First-principles data

Zn3MgSe4 (R3m) was studied in DFT-LDA, where its volume equals 22.8 Å³ per atom.